gaseous RuHF, name: fluorohydridoruthenium | binary-encounter-Bethe (BEB) theory on G0W0 levels//ωB97X-D3(BJ) (remark: not checked against measurements; a ground state's spin is unsure) | electron-impact TICS at 10 eV: 0.0197 Å² | electron-impact TICS at 12 eV: 0.300 Å² | electron-impact TICS at 15 eV: 1.16 Å² | electron-impact TICS at 20 eV: 2.78 Å² | electron-impact TICS at 30 eV: 4.88 Å² | electron-impact TICS at 50 eV: 6.61 Å²
gaseous dmap, name: 1-dimethylamino-2-propoxyl radical | binary-encounter-Bethe (BEB) theory on G0W0 levels//ωB97X-D3(BJ) (remark: not checked against measurements) | electron-impact TICS at 10 eV: 0.234 Å² | electron-impact TICS at 12 eV: 0.738 Å² | electron-impact TICS at 15 eV: 2.15 Å² | electron-impact TICS at 20 eV: 6.03 Å² | electron-impact TICS at 30 eV: 12.0 Å² | electron-impact TICS at 50 eV: 17.2 Å²
gaseous Al(EtCp)Me2, name: (ethylcyclopentadienyl)dimethylaluminium | binary-encounter-Bethe (BEB) theory on G0W0 levels//ωB97X-D3(BJ) (remark: not checked against measurements) | electron-impact TICS at 10 eV: 0.544 Å² | electron-impact TICS at 12 eV: 1.70 Å² | electron-impact TICS at 15 eV: 4.75 Å² | electron-impact TICS at 20 eV: 11.1 Å² | electron-impact TICS at 30 eV: 19.9 Å² | electron-impact TICS at 50 eV: 26.7 Å²
gaseous MeCp, name: methylcyclopentadienyl radical | binary-encounter-Bethe (BEB) theory on Hartree-Fock orbitals with an ωB97M-V threshold (remark: not checked against measurements; its ionization threshold is unsure) | electron-impact TICS at 10 eV: 0.565 Å² | electron-impact TICS at 12 eV: 1.19 Å²
gaseous SeH(NMe2), name: (dimethylamido)hydridoselenium | binary-encounter-Bethe (BEB) theory on Hartree-Fock orbitals with an ωB97M-V threshold (remark: not checked against measurements) | electron-impact TICS at 10 eV: 0.313 Å² | electron-impact TICS at 12 eV: 1.06 Å²
gaseous RuOI2, name: diiodooxoruthenium | binary-encounter-Bethe (BEB) theory on G0W0 levels//ωB97X-D3(BJ) (remark: not checked against measurements; a ground state's spin is unsure) | electron-impact TICS at 10 eV: 0.274 Å² | electron-impact TICS at 12 eV: 1.81 Å² | electron-impact TICS at 15 eV: 4.80 Å² | electron-impact TICS at 20 eV: 8.89 Å² | electron-impact TICS at 30 eV: 13.9 Å² | electron-impact TICS at 50 eV: 17.1 Å²
gaseous PtCl(CO)2, name: dicarbonylchloroplatinum | binary-encounter-Bethe (BEB) theory on G0W0 levels//ωB97X-D3(BJ) (remark: not checked against measurements) | electron-impact TICS at 10 eV: 0.0935 Å² | electron-impact TICS at 12 eV: 0.826 Å² | electron-impact TICS at 15 eV: 2.66 Å² | electron-impact TICS at 20 eV: 5.67 Å² | electron-impact TICS at 30 eV: 10.4 Å² | electron-impact TICS at 50 eV: 14.5 Å²
gaseous SnF2(NH2), name: amidodifluorotin | binary-encounter-Bethe (BEB) theory on G0W0 levels//ωB97X-D3(BJ) (remark: not checked against measurements) | electron-impact TICS at 10 eV: 0.0105 Å² | electron-impact TICS at 12 eV: 0.188 Å² | electron-impact TICS at 15 eV: 0.746 Å² | electron-impact TICS at 20 eV: 2.46 Å² | electron-impact TICS at 30 eV: 5.11 Å² | electron-impact TICS at 50 eV: 7.58 Å²
gaseous InHI2, name: hydridodiiodoindium | binary-encounter-Bethe (BEB) theory on G0W0 levels//ωB97X-D3(BJ) (remark: not checked against measurements) | electron-impact TICS at 10 eV: 0.0956 Å² | electron-impact TICS at 12 eV: 1.86 Å² | electron-impact TICS at 15 eV: 4.89 Å² | electron-impact TICS at 20 eV: 8.75 Å² | electron-impact TICS at 30 eV: 13.1 Å² | electron-impact TICS at 50 eV: 15.5 Å²
gaseous AlMe2(Me-amd), name: (N,N'-dimethylacetamidinato)dimethylaluminium | binary-encounter-Bethe (BEB) theory on G0W0 levels//ωB97X-D3(BJ) (remark: not checked against measurements) | electron-impact TICS at 10 eV: 0.403 Å² | electron-impact TICS at 12 eV: 1.35 Å² | electron-impact TICS at 15 eV: 3.99 Å² | electron-impact TICS at 20 eV: 9.74 Å² | electron-impact TICS at 30 eV: 17.9 Å² | electron-impact TICS at 50 eV: 24.3 Å²
gaseous OsO2Cl2, name: dichlorodioxoosmium | binary-encounter-Bethe (BEB) theory on G0W0 levels//ωB97X-D3(BJ) (remark: not checked against measurements) | electron-impact TICS at 10 eV: 0.00517 Å² | electron-impact TICS at 12 eV: 0.221 Å² | electron-impact TICS at 15 eV: 1.47 Å² | electron-impact TICS at 20 eV: 4.63 Å² | electron-impact TICS at 30 eV: 9.13 Å² | electron-impact TICS at 50 eV: 13.1 Å²
gaseous TiPhCl3, name: trichloro(phenyl)titanium | binary-encounter-Bethe (BEB) theory on G0W0 levels//ωB97X-D3(BJ) (remark: not checked against measurements) | electron-impact TICS at 10 eV: 0.0950 Å² | electron-impact TICS at 12 eV: 0.881 Å² | electron-impact TICS at 15 eV: 4.28 Å² | electron-impact TICS at 20 eV: 10.6 Å² | electron-impact TICS at 30 eV: 19.3 Å² | electron-impact TICS at 50 eV: 26.1 Å²